Computed values

* Ta3B4 (Immm): RPBE (remark: not checked against measurements) electron-phonon coupling constant λ 0.361, transport electron-phonon coupling constant λ_tr (along a) 0.354, transport electron-phonon coupling constant λ_tr (along b) 0.377, transport electron-phonon coupling constant λ_tr (along c) 0.374, logarithmic average phonon energy ω_log 28.7 meV
* Pd2In (Pnma, No. 62): RPBE (remark: not checked against measurements) electron-phonon coupling constant λ 0.268, transport electron-phonon coupling constant λ_tr (along a) 0.285, transport electron-phonon coupling constant λ_tr (along b) 0.253, transport electron-phonon coupling constant λ_tr (along c) 0.269, logarithmic average phonon energy ω_log 10.1 meV